First-principles data

free-standing (101) slab of tetragonal (P42/nmc) ZrO2 with 8 cation layers, indexed to lattice parameters 3.6, 3.6 and 5.2 Å, clean slab with relaxed in-plane lattice vectors, areas of the bulk-truncated slab / one-shot HSE06 on r2SCAN+rVV10 orbitals and geometries (remark: this method missed its lab check; the k-mesh can miss a band edge) / IP (bulk VBM, average of both sides): 8.36 eV
free-standing (110) slab of tetragonal (P42/nmc) HfO2 with 6 cation layers, indices for (a, b, c) = (3.6, 3.6, 5.2) Å, 2 HF(ads) per 26 Å² on each side / one-shot HSE06 on r2SCAN+rVV10 orbitals and geometries (remark: not checked against measurements; it may have no barrier to the lower form; sensitive to the arrangement of H; only metastable; the k-mesh can miss a band edge) / IP (average of both sides): 8.22 eV / electron affinity averaged over both surfaces: 1.69 eV / calculated bandgap energy (counting any surface states): 6.52 eV